Computed values

free-standing (101) slab of tetragonal (P42/nmc) ZrO₂ with 3 cation layers, Miller indices refer to a 3.6 × 3.6 × 5.2 Å cell, 4 O per 45 Å² cell on each surface replaced by 2 F each / r2SCAN+rVV10 (remark: not checked against measurements; it may have no barrier to the lower form; only metastable) / cation layer 1 effective coordination number (layers numbered from the surface, mean of top and bottom): 6.3 / cation layer 2 effective coordination number (layers numbered from the surface, mean of top and bottom): 7.1
polar o-phase (Pca21) Hf₀.₅Zr₀.₅O₂ (100) film with 8 layers of metal ions and vacuum on both sides, bare slab with optimized in-plane lattice, c as the polar axis, Hf planes alternating with Zr planes, areas and positive/negative faces defined as cut / r2SCAN+rVV10 (remark: not checked against measurements; the film left that phase as it relaxed, and what it became depends on the search) / eff. coordination no., cation layer 1 from the positive-polarization side: 5.1 / eff. coordination no., cation layer 2 from the positive-polarization side: 6.3 / eff. coordination no., cation layer 3 from the positive-polarization side: 6.6 / eff. coordination no., cation layer 4 from the positive-polarization side: 6.7 / eff. coordination no., cation layer 5 from the positive-polarization side: 6.7 / eff. coordination no., cation layer 6 from the positive-polarization side: 6.6
freestanding HfO₂ membrane with (001) faces and 4 cation layers, derived from the monoclinic P21/c polymorph, equilibrium in-plane lattice, per-area values based on the as-cut area, adsorbate-free / r2SCAN+rVV10 (remark: not checked against measurements; the film left that phase as it relaxed, and what it became depends on the search) / cation layer 1 effective coordination number (layers numbered from the surface, mean of top and bottom): 5.1 / cation layer 2 effective coordination number (layers numbered from the surface, mean of top and bottom): 6.2